We ran GFN1-xTB (tight binding) on Zr2SSe3 in No. 164 (remark: doubtful: it relaxed to a cell whose proportions differ from the given one's by over 8%) and found that its bulk modulus is 40 GPa.
When Pb2TiNbO6 in No. 123 is calculated with PET-OMat-S (machine-learned potential), the bulk modulus is 173 GPa.
We ran r2SCAN meta-GGA on SrTiIrGa in F-43m and found that its bulk modulus is 115 GPa.
We ran PET-OMAD-S (machine-learned potential) on Cs2HgClBr3 in No. 71 and found that its bulk modulus is 16 GPa.
When Ta3Rh5 in Amm2 is calculated with GGA-PBEsol, the bulk modulus is 264 GPa.
When KNaI2Cl4 in P-1 is calculated with PET-MAD-S 1.6 (machine-learned potential), the bulk modulus is 12 GPa.
We ran GGA-PBEsol on Nb4InGa in No. 12 and found that its bulk modulus is 162 GPa.
When La3SeS2 in P-3m1 is calculated with PET-OMAD-S (machine-learned potential), the bulk modulus is 80 GPa.
We ran GGA-PBEsol on Y6MoO12 in No. 148 and found that its bulk modulus is 154 GPa.
When Ca2ZnSn in No. 123 is calculated with HSE06 hybrid DFT, the bulk modulus is 36 GPa.
We ran PET-MAD-S 1.6+D3(BJ) (machine-learned potential) on Rb2SnCl4Br2 in No. 139 and found that its bulk modulus is 17 GPa.
We ran PET-OMat-S (machine-learned potential) on V6ZnSb in No. 200 and found that its bulk modulus is 148 GPa.
We ran GGA-PBEsol on SrMgNBr in R-3m and found that its bulk modulus is 61 GPa.
When Ru3Zn in No. 139 is calculated with GGA-PBEsol, the bulk modulus is 273 GPa.
We ran r2SCAN meta-GGA on MnNiAl in No. 129 and found that its bulk modulus is 205 GPa.
We ran GGA-PBEsol on LiYCu4 in F-43m and found that its bulk modulus is 98 GPa.
We ran PET-OMAD-S (machine-learned potential) on VMo4 in No. 166 and found that its bulk modulus is 244 GPa.
We ran GGA-PBEsol on Ru2GaAl in No. 123 and found that its bulk modulus is 226 GPa.
We ran PET-MAD-S 1.6 (machine-learned potential) on BaMg2Bi2 in No. 139 and found that its bulk modulus is 31 GPa.
When Mg3ZnGe2O8 in No. 166 is calculated with rigid-ion Morse (force field), the bulk modulus is 173 GPa.
We ran GGA-PBEsol on HfZr3O in Pm-3m and found that its bulk modulus is 141 GPa.
We ran GGA-PBEsol on LaAu2GeSi in No. 107 and found that its bulk modulus is 112 GPa.
When Mg3BN3 in No. 123 (at 5 GPa) is calculated with DFT-LDA, the bulk modulus is 149 GPa.
We ran PET-OMAD-S (machine-learned potential) on CaCu2Si2 in Fmmm and found that its bulk modulus is 96 GPa. Experiment gives CaCu2Si2 (I4/mmm) a bulk modulus of 93 GPa.